Calculated properties

HSE06 predicts that C on O's site next to N on O's site in alpha-quartz SiO2 (P3221) (charge 0, spin 1/2, about C1 symmetry, nucleus: Si with 3 O at 1.62 to 1.64 Å and 1 C at 1.86 Å, 1.86 Å from the atom with the most spin) (remark: the isotropic part lacks core polarization) has an isotropic ²⁹Si hyperfine coupling a of 45.2 MHz and an axial ²⁹Si hyperfine coupling b (A∥ = a + 2b) of -1.70 MHz.